Computed values

vdW-DF-cx gives N5 Ti1 V2 Zr2 (space group R3m, No. 160) an electronic DOS in a window of about ±0.2 eV centered on the Fermi energy of 0.511 states/eV per atom.

DFT-r2SCAN predicts that Hf1 Nb1 S8 Zr2 (space group I4/mmm, No. 139) has a volumetric mass density of 4.976 g/cm³, an average nearest-neighbor distance ⟨d_NN⟩ of 2.656 Å, a unit-cell edge length a of 6.187 Å, a c-axis length of 12.38 Å and a S-site bond length averaged over the 4 nearest neighbours of 2.680 Å.

rVV10 predicts that face-centered cubic argon has an average electron effective mass of 0.54 m0. In the lab, it shows an electron mass of 0.5 m_e (solid, from Wannier series of Xe impurity, impurity exciton spectra).

DFT-r2SCAN gives TaFe3 (space group Pm-3m) (remark: doubtful) a formation enthalpy of 0.16 eV/atom.

PET-OMat-S (machine-learned potential) predicts that Co4 Ni1 (space group Immm, No. 71) (under biaxial strain of -0.8% in the (100) plane) has a volume per atom of 10.7 A^3/atom.

HSE06+D3 gives C14H4S12 (space group P2_1, No. 4) a calculated direct band gap of 2.196 eV.

MACE-MPA-0 (machine-learned potential) gives Cr1 Mo2 N4 Nb1 (space group P3m1, No. 156) (remark: without LO-TO splitting) a top zone-centre optical mode of 579 cm-1.

MACE-MPA-0 (machine-learned potential) gives BaSnBi2 (space group Cmcm) a volume per atom of 36.0 A^3/atom.

DFT-r2SCAN gives Ga2TaSbO8 (space group Cmmm) a volume per atom of 10.9 A^3/atom.

vdW-DF2 gives Ag1 Cl6 Cu1 (space group P312, No. 149) an electronic DOS in a window of about ±0.2 eV centered on the Fermi energy of 1.434 states/eV per atom.

GLLB-SC gives Ga1 Na1 Te2 (space group P-4m2, No. 115) (under biaxial strain of +0.5% in the (001) plane) a calculated band gap of 1.15 eV.

SevenNet-0 (machine-learned potential) gives Ge4 Nd1 Rh6 (space group P-6m2, No. 187) (at 8 gigapascals) a volume per atom of 15.4 A^3/atom.

DFT-HSE06 gives ordered Si0.5Ge0.4Sn0.1 (space group Imm2, No. 44) a longest center-to-vertex distance in the Si coordination polyhedron of 2.546 Å.

r2SCAN+D3(BJ) gives Hf2 Se10 Sn2 Zr1 (space group P-3m1, No. 164) (under biaxial strain of +1% in the (0001) plane) a calculated direct band gap of 1.325 eV.

r2SCAN+D3(BJ) predicts that PS2 (space group C2/m) has a volume per atom of 21.1 A^3/atom.

WC predicts that In1 Pd1 Sn4 (space group P4/mmm, No. 123) has a formation enthalpy of -0.16 eV/atom.